Q: What does PBE0-D3(BJ)//ωB97X-D3(BJ) give for the reaction MnO₃Cl(g) + e⁻ → MnO₂Cl⁺(g) + O⁻(g) + e⁻ (remark: not checked against measurements; the double hybrid and the other functionals disagree)?
A: The 0 K thermochemical threshold energy is 12.32 eV.

Task: estimate the PBE0-D3(BJ)//ωB97X-D3(BJ) result for the gas-phase dissociative electron attachment e⁻ + MoCpMe(CO) → MoMe(CO) + Cp⁻ (remark: not checked against measurements; a ground state's spin is unsure).
Answer: 0 K thermochemical threshold energy 2.10 eV